Compound, Case, Theory, "Distance from the As atom to its nearest neighbour, Te (charge +1) [Å]", Displacement of the As atom from the lattice site (charge +1) [Å]
rhombohedral bismuth(III) telluride, "As incorporated on the Te sublattice (AsTe), Wyckoff position 6c, coordinated by 3 Bi and 2 Te at 3.36 Å on average", HSE06, 2.63, 0.60